Simulation summary

Crystal & Space group & Case & Theory & Remark & Result \\
\hline
Ag5Se & P-62m & (10-10) surface, 17.5 Å film & rMS-RPBEl & doubtful: it includes the strain energy of another functional's geometry & γ$_{surf}$ 0.45 J/m² \\
Ca$_{2}$Pd$_{2}$Ga & No. 15 & (100) slab, 4.8 Å thin film & r2SCAN & - & ⟨d$_{NN}$⟩ 2.623 angstrom; slab thickness between the outermost nuclei 2.981 angstrom; minimum interatomic distance 2.494 angstrom \\
hcp Ni & P63/mmc & Al substituting for Ni, 1 in 36 & PBEsol & - & mean density of states in a window of roughly ±0.4 eV centred on E$_{F}$ 1.572 states/eV per atom; electron spin polarization in an energy window around E$_{F}$ -65.87 %; largest atomic spin magnetic moment 0.682 Bohr magnetons \\
ScHfZn$_{2}$ & No. 225 & (110) slab, 4.6 Å thin film & r2SCAN & - & electron work function 3.46 eV \\
ordered Mg$_{0.8}$Zn$_{0.2}$Ag & No. 123 & (110) slab, 6.9 Å thin film & r2SCAN+SOC & - & electron work function 4.09 eV \\
Hf$_{3}$IrAu$_{2}$Al$_{3}$ & No. 189 & (10$\bar{1}$0) slab, 5.8 Å thin film & SG4 & doubtful: it includes the strain energy of another functional's geometry & γ$_{surf}$ 2.21 J/m² \\
Sn$_{2}$NiF$_{6}$ & No. 147 & - & PBEsol & - & incompressibility 24 GPa \\
Ti5Al2N3 & R-3m & Hf substituting for Ti (site 2 of 3), 1 in 20 & r2SCAN & - & unit cell dimension a 2.989 angstrom; c-axis lattice parameter 48.35 angstrom; ⟨d⟩ from the doped site to its 3 NNs 2.170 angstrom; relative change in volume per atom 1.080 % \\
CuAgZn$_{4}$Al$_{2}$Se$_{8}$ & No. 8 & - & PET-OMat-S+D3(BJ) (machine-learned potential) & - & polycrystalline shear wave velocity 2.066 km s⁻¹; θ$_{D}$ from the mean sound velocity 243.4 K \\
ordered K$_{0.5}$Na$_{0.5}$GeAs & - & (11$\bar{2}$0)-oriented film, with a thickness of about 8 Å & r2SCAN & - & ionization energy 3.22 eV \\
Cu2CdGeSSe3(010) & Cm, No. 8 & 16.0 Å film & r2SCAN & - & ionization energy 5.41 eV \\
US2O9 & P-1 & N substituting for O (site 2 of 9), 5.56% N & N12-SX & - & theoretical HOMO-LUMO energy gap ΔE$_{HL}$ 3.016 eV; net μ$_{spin}$ per cell 1 Bohr magnetons; largest atomic spin magnetic moment 0.534 Bohr magnetons \\
ordered MgS$_{0.75}$Te$_{0.25}$ & No. 115 & - & PET-MAD-S 1.6+D3(BJ) (machine-learned potential) & - & volume per atom 24.7 Å³/atom \\
Pd$_{2}$Ag$_{5}$ & No. 12 & - & EAM (force field) & - & volume per atom 16.2 Å³/atom \\
Y2AgCu4Ga3 & P-4m2 & neutral Y vacancy, 30-atom cell & HISS & - & mean density of states in a window of roughly ±0.4 eV centred on E$_{F}$ 0.390 states/eV per atom \\
InI$_{2}$ & No. 52 & (001) slab, 16.6 Å thin film & SG4 & - & ionization energy 6.07 eV \\
ordered Hf$_{3}$Nb$_{3}$Sn$_{1.5}$Si$_{0.5}$ & No. 148 & - & r2SCAN & - & mean density of states in a window of roughly ±0.4 eV centred on E$_{F}$ 0.879 states/eV per atom; energy of mixing ΔE$_{mix}$ (reference states: Hf$_{3}$Nb$_{3}$Si$_{2}$ and Hf$_{3}$Nb$_{3}$Sn$_{2}$, both in space group R$\bar{3}$) -5.733 meV per atom \\
CdZn$_{2}$SeTe$_{2}$ & No. 119 & - & r2SCAN+D4 & - & theoretical electronic band gap 1.34 eV \\
Ba$_{5}$SrS$_{6}$ & No. 12 & - & PBEsol & doubtful & effective mass of electrons 0.43 m0 \\
NaLi$_{2}$Sb & No. 225 & neutral Li$_\text{Sb}$ defect, 32-atom host supercell & r2SCAN & - & average outward displacement of the defect's nearest neighbors 0.080 angstrom; maximum host-atom displacement Δr$_{max}$ 0.080 angstrom \\
PdNi5 & P-3m1 & - & r2SCAN+rVV10 & - & volume per atom 11.3 Å³/atom \\
Mn$_{2}$PtAg & No. 22 & - & PBEsol+DMFT & - & largest long-lived d-shell local moment in the paramagnetic state 3.909 Bohr magnetons; maximum instantaneous local moment of a d shell 3.999 Bohr magnetons \\
Mg$_{4}$RhNi & No. 123 & (110) slab, 11.0 Å thin film & TM & - & mean density of states in a window of roughly ±0.2 eV centred on E$_{F}$ 0.473 states/eV per atom \\
monoclinic Y4SiPTe2 & P2/m, no. 10 & - & TM & - & mean density of states in a window of roughly ±0.4 eV centred on E$_{F}$ 0.276 states/eV per atom \\